(1̄11) face of monoclinic-phase ZrO₂ hydroxylated to 2.3 terminal and 2.3 bridging OH nm⁻² with 2.3 coadsorbed H₂O nm⁻², surface Zr atom (bonded to 7 O; 2.7 Å below the surface's top heavy atom; one of 9 alike)
functional: r2SCAN ΔSCF on r2SCAN+rVV10 geometries
remark: its lab check passed, but had no case like this; less sure for a transition metal in a compound
core-level Zr 3d5/2 binding-energy shift (relative to the substrate's own line): 0.14 eV
initial-state part of the Zr 3d5/2 shift (relative to the substrate's own line): 0.05 eV
final-state (screening) part of the Zr 3d5/2 shift (relative to the substrate's own line): 0.09 eV